DFT results

compound	space group	system	method	remark	substitutional energy [eV]
indium sulfide (In₂S₃)	I4₁/amd, No. 141	gallium on the indium site (site 1 of 3), 1 out of 16	r2SCAN+D3(BJ)	-	0.3
HfSeTe	Cm	I substituting for Te (site 4 of 5), 1 in 10	r2SCAN+D3(BJ)	-	-0.3
MnRu2Sb	Fm-3m	Cr substituting for Mn, 1 in 8	HSE06 hybrid DFT	doubtful: it includes the strain energy of another functional's geometry	0.2
Cs₃TeO₃F₃	R3, No. 146	sulfur on the fluorine site, 1 out of 9	r2SCAN+D3(BJ)	-	4.8
intermetallic Nb₂Mn₃Pt	R3̄m, No. 166	nickel on the platinum site, 1 out of 4	r2SCAN+rVV10	-	0.5
Sn₂Ge₃STe₄	Cm, No. 8	gallium on the germanium site (6-fold site), 1 out of 9	r2SCAN meta-GGA	-	-0.1
lead selenide (Pb₆Se₅)	C2/m, No. 12	indium on the lead site (site 2 of 2), 1 out of 18	HSE06 hybrid DFT	doubtful: it includes the strain energy of another functional's geometry	0.1
Y3Au2Al3	P31m	Ni substituting for Au, 1 in 6	OFR2	doubtful: it includes the strain energy of another functional's geometry	0.8
lanthanum platinum tin silicide (La₂Pt₃SnSi₄)	C222, No. 21	lead on the silicon site (site 2 of 3), 1 out of 12	AM05	doubtful: it includes the strain energy of another functional's geometry	2.5
Ta2V3Rh	P63/mmc	Hf substituting for Ta, 1 in 12	r2SCAN meta-GGA	-	-0.1
Ga₂In₂BAs₅	I4̄m2, No. 119	carbon on the boron site, 1 out of 5	r2SCAN meta-GGA	doubtful	2.9
europium iron antimonide (EuFe₄Sb₁₂)	Im3̄, No. 204	manganese on the iron site, 1 out of 8	r2SCAN meta-GGA	not the ground state; doubtful: the cells may be in different spin or electronic states, so their differences needn't come from the stated change	-1.0
chalcopyrite CuGaTe2	I-42d	Zn substituting for Ga, 1 in 8	HSE06 hybrid DFT	-	0.4
Y4C5	Pbam	B substituting for C (site 1 of 3), 1 in 20	r2SCAN+rVV10	-	1.2
C38-type AlMnGe	-	gallium on the aluminum site, 1 out of 8	GGA-PBEsol	-	0.2
PdPtTe₃S	-	nickel on the platinum site in a sheet, 1 out of 4	r2SCAN meta-GGA	doubtful: it includes the strain energy of another functional's geometry	0.6
scandium gallium oxide (Sc₃GaO₆)	R3̄, No. 148	lead on the scandium site, 1 out of 12	GGA-PBEsol	-	7.8
beryllium cadmium oxide (BeCd₃O₄)	Pmn2₁, No. 31	indium on the cadmium site (site 2 of 2), 1 out of 12	r2SCAN+D3(BJ)-ATM	-	-0.8
CaAuAl2	Cmcm	Pb substituting for Al, 1 in 16	r2SCAN meta-GGA	-	0.6
hafnium molybdenum germanide (Hf₄MoGe₃)	C2/c, No. 15	zinc on the germanium site (next to 2 Ge and 8 Hf), 1 out of 12	r2SCAN meta-GGA	-	0.9
lanthanum copper oxide (La₂CuO₄)	Cmce, No. 64	bismuth on the copper site, 1 out of 4	HSE06 hybrid DFT	doubtful: it includes the strain energy of another functional's geometry	1.3
RhBiS	P213	Sb substituting for Bi, 1 in 8	MACE-MPA-0 (machine-learned potential)	-	-0.4
barium nickel oxide (BaNiO₃)	P6₃mc, No. 186	rubidium on the barium site, 1 out of 6	r2SCAN meta-GGA	doubtful	4.8
Ge6C	C2/m	As substituting for Ge (site 5 of 6), 1 in 24	r2SCAN meta-GGA	-	0.2
delafossite InCuO₂	R3̄m, No. 166	selenium on the oxygen site, 1 out of 14	r2SCAN meta-GGA	-	3.3
W₃TaS₃Se₅	P1, No. 1	rhenium on the tungsten site (next to 1 S and 5 Se), 1 out of 6	MS-B86bl	doubtful: it includes the strain energy of another functional's geometry	1.1
A15 Cr₃Si	-	iridium on the chromium site, 1 out of 24	r2SCAN-L	doubtful: it includes the strain energy of another functional's geometry	0.6
Sn₅Ge₃Si₄	Pm, No. 6	bismuth on the tin site (site 5 of 5), 1 out of 10	GGA-PBEsol	-	0.7
C15 Co₂Ti	-	lanthanum on the titanium site, 1 out of 8	HSE06 hybrid DFT	doubtful: it includes the strain energy of another functional's geometry	1.4
MgSc3Au2	Pmc21	In substituting for Mg, 1 in 4	mBEEF	doubtful: it includes the strain energy of another functional's geometry	-0.2
intermetallic SrAuAg	Pnma, No. 62	barium on the strontium site, 1 out of 8	HSE06 hybrid DFT	doubtful: it includes the strain energy of another functional's geometry	0.1
indium gallium antimonide (InGa₃Sb₄)	Pm, No. 6	germanium on the gallium site (site 2 of 3), 1 out of 12	r2SCAN+SOC	doubtful: it includes the strain energy of another functional's geometry	1.1